Formula, Symmetry, expt., Method, Result
AlInMn₄Mo₂, "R3̄m, No. 166", -, r²SCAN, largest local moment 3.51 Bohr magnetons; Js 1.05 T; magnitude of the spin polarisation P at the Fermi energy 40 %; magnetic energy difference ΔE = E_other − EFM (lowest-energy other order) 46 meV per magnetic atom
AlAs₄Ca₃Na₃, "P6₃mc, No. 186", -, r²SCAN+rVV10, calculated bandgap 1.25 eV
FeHO₂, "Pca2₁, No. 29", "FeHO2 (goethite, Pnma): formation enthalpy = -562.6 kJ/mol (298.15 K)", r²SCAN+U, E_form -1.39 eV per atom
MgNiO₃, "R3̄, No. 148", -, r²SCAN+U, E_form -1.66 eV per atom